Calculated properties

At the PBE+U level, BaHfO6SrTi in F-43m (remark: doubtful: it includes the strain energy of another functional's geometry) shows a mixing energy relative to BaSrTi2O6 and BaSrHf2O6 in the Fm-3m structure of -1.915 meV/atom.
According to PET-OMat-S (machine-learned potential), the (101) surface of cupric oxide in P42/mmc (5.0 Å film) has a surface energy σ of 0.55 J m-2.
According to MS2, a 2D form of Ga8SSe5Te2 (remark: doubtful: it includes the strain energy of another functional's geometry) has a mixing energy relative to isostructural Ga8Se5S3 and Ga8Se5Te3 sheets of 3.049 meV/atom.
According to PBEsol, N incorporated on the C sublattice (NC) (site 2 of 6) in C2SiZr in P3m1 (1 in 24) (remark: doubtful: the moment doesn't fit the electron count, so bands are partly filled on this k-mesh) has a M_tot per cell of 0.512 μ_B and a largest single-site spin moment (m_max) of 0.018 μ_B.
According to PBEsol, a neutral native Te interstitial (Te_{i}) in Nb5Te4 in I4/m (27-atom cell) has a maximum change in position of a host atom of 0.473 Å.
At the HSE06@PBE level, a thin (110)-oriented layer of gallium arsenide (about 10 Å thick, with Sb for the outermost As) shows an E_vac − E_VBM of 4.77 eV.
According to PBE, AlInO3 in Imma has a bulk modulus B of 181 GPa.
According to PBEsol, the (010) surface of Sb4SeTe5 in Cm (4.2 Å film) has a surface energy σ of 0.26 J m-2.
At the PET-MAD-S 1.6+D3(BJ) (machine-learned potential) level, the (110) surface of zincblende copper(I) chloride (7.7 Å film) (remark: doubtful: the cells may differ in a second way, such as a distortion that only some of them made, so their differences needn't come from the stated change) shows a surface energy σ of 0.20 J m-2.
According to PBE, the (100) surface of Ag2As2Ba in I4/mmm (4.5 Å film) (remark: doubtful) has a work function φ of 2.56 eV.
At the PBEsol level, the (11-20) surface of MoRu in P-6m2 (5.5 Å film) shows a D(E) averaged from about 0.2 eV below to about 0.2 eV above EF of 1.176 states/eV per atom.
According to LDA, a neutral W-on-Nb antisite in NbWTe4 in P-6m2 (24-atom cell, from the pure elements) (remark: doubtful: it includes the strain energy of another functional's geometry) has a formation energy E_f of 1.26 eV.
At the HSE06@PBE level, the (010) surface of Y2HfSiO7 in Cm (9.2 Å film) shows a calculated smallest direct gap of 5.593 eV.
At the r²SCAN level, a sheet of Janus SnSSe in P3m1 (1 layer) shows an electron band mass of 0.35 m0.
At the PBE level, AlInN3Sc in Cc shows an electron band mass of 0.34 m0.
According to PBE0@PBE, the (11-20) surface of K4ZnAs2 in R-3m (11.4 Å film) has a conduction band minimum below the vacuum level of 1.83 eV.
According to MACE-MPA-0 (machine-learned potential), the (010) surface of AuCs2CuO2 in C2/m (8.7 Å film) has a surface energy σ of 0.21 J m-2.
At the EAM (force field) level, the (100) surface of CoFe in Cmmm (5.6 Å film) shows a surface energy σ of 2.00 J m-2.
At the r²SCAN level, the (0001) surface of beta-tin nitride (8.6 Å film) shows a conduction band minimum below the vacuum level of 5.60 eV.
According to PBEsol, the (110) surface of chalcopyrite copper indium diselenide in I-42d (4.1 Å film) has a mean NN distance of 2.420 Å, a vertical distance between the film's topmost and bottommost nuclei of 2.704 Å and a shortest nearest-neighbor distance of 2.315 Å.
At the LDA level, NbO8Sc2Ta in P1 shows a formation energy of -3.63 eV per atom.
At the LDA level, Pb substituting for Bi (site 1 of 3) in PtBi2 in P31m (16.7% Pb) shows a D(E) averaged from about 0.4 eV below to about 0.4 eV above EF of 0.420 states/eV per atom.
At the PW91 level, HfS4Sn in Imma shows an electron band mass of 0.19 m0.
According to PBEsol, S5Sn4Te3 in Cm has a density ρ of 5.338 g/cm^3, a mean NN distance of 2.667 Å, a lattice parameter along the a axis of 12.80 Å, a cell length b of 8.070 Å, a c of 7.318 Å and a conventional-cell β of 123.1 degrees.
According to SevenNet-0+D3(BJ) (machine-learned potential), Cs2SnBr2I4 in Imm2 has a volume of 41.0 Å^3/atom.
At the r²SCAN level, a neutral W-site vacancy (VW) in MoN3W2 in R32 (24-atom cell) shows an average displacement of first-nearest-neighbor atoms away from the defect site of 0.068 Å and a maximum change in position of a host atom of 0.079 Å.
At the PBE+D3 level, the (10-10) surface of B4 zinc oxide (5.7 Å film) (remark: doubtful: it includes the strain energy of another functional's geometry) shows a surface energy σ of 1.07 J m-2.
According to PET-OMAD-S (machine-learned potential), the (11-20) surface of bismuth-I (13.8 Å film) has a surface energy σ of 0.38 J m-2. When Bi (phase not stated) is measured, the mean surface energy is 0.501 J/m² (509 to 518 K).
According to SevenNet-0 (machine-learned potential), gold monosulfide in P63mc has a volume of 23.0 Å^3/atom.
According to PBE, the (110) surface of niobium monoxide in Pm-3m (13.8 Å film) has a calculated bandgap energy of 0.00 eV. Experimentally, bulk NbO (NaCl type, Pm-3m) has a band gap of 0 eV (a metal, no gap).
At the LDA level, a neutral O vacancy (site 2 of 3) in β-Ga2O3 in C2/m (30-atom cell) shows a calculated largest energy gap near the Fermi level of 1.875 eV and a calculated energy gap between occupied and unoccupied states of 1.875 eV. Experimentally, undoped Ga2O3 (β, C2/m) has a band gap of 4.8 eV (298 K).
According to LDA, VMoN2 in P3m1 (remark: doubtful: it includes the strain energy of another functional's geometry) has a formation energy of -1.23 eV per atom.